Calculated properties

compound	space group	case	functional	remark	result	experiment
manganese diboride (MnB₂)	P6/mmm, #191	-	DFT-PBE	not the ground state	longitudinal acoustic velocity (polycrystalline average) 9.393 km s⁻¹; transverse elastic wave velocity in the polycrystal 5.564 km s⁻¹; Debye temperature from elastic wave velocities 935.5 K	Debye temperature 632 K (calorimetric, low-temperature specific heat)
α-iron	-	-	DFT-PBE	-	bulk modulus 189 GPa	bulk modulus 168.3 GPa (bcc)
InGa2Al3N6	P3m1	-0.8% biaxial strain in the (10-10) plane	DFT-PBE	-	V/N 11.7 Å3/atom	-
ordered MoSe₀.₅S₁.₅	-	freestanding sheet, ε = +2.4% along the shortest lattice translation, zero transverse strain	DFT-PBE	doubtful	conduction band minimum below the vacuum level 4.15 eV	-
Sc2InN3	P-3m1	-	DFT-PBEsol	-	effective mass of electrons 0.34 m₀	-
Ti₂LuScO₆	P3̄m1, #164	-	DFT-PBE	-	net magnetization 0.11 μ_B/atom	-
hcp Hf	P63/mmc	-	DFT-r2SCAN	-	lowest q = 0 optical phonon frequency ν_opt (minus sign if imaginary) 86.70 1/cm	-
ZrVSi	P4/nmm	-	DFT-r2SCAN	-	electronic density of states near the Fermi level (within about 0.2 eV) 0.451 states/eV per atom	-
ordered Ge₁.₅Si₁.₅N₄	Pm, #6	-	DFT-HSE06	-	calculated E_gap 4.89 eV	-
ordered Sc₀.₅In₀.₅N	C2/m, #12	-	PET-MAD-S 1.6 (machine-learned potential)	without LO-TO splitting	highest Γ-point phonon frequency 612 1/cm	-
ScNbSi2	Pmn21	-2.4% biaxial strain in the (010) plane	DFT-PBEsol	-	longest Si–neighbour distance in the first coordination sphere 2.945 Å; strain perpendicular to the (010) plane 2.188 %	-
Sn2GeSi	Pmm2	-	DFT (LDA)	-	a 4.192 Å; lattice parameter b 4.245 Å; lattice parameter c 6.029 Å; volumetric mass density 5.234 g/cc; mean nearest-neighbor separation 2.528 Å; shortest Sn–neighbor distance in the first coordination shell 2.575 Å	-